First-principles data

According to r²SCAN+rVV10, trigonal Te<sub>4</sub>AsP<sub>3</sub>I<sub>4</sub> (P3m1, no. 156) (remark: doubtful: it includes the strain energy of another functional's geometry) has a mixing energy relative to TeAsI and TePI in the P3m1 structure of -0.131 meV atom⁻¹. At the RPA@r²SCAN level, Te2AsPI2 (Pm) shows a mixing energy relative to TeAsI and TePI in the P3m1 structure of -10.49 meV atom⁻¹.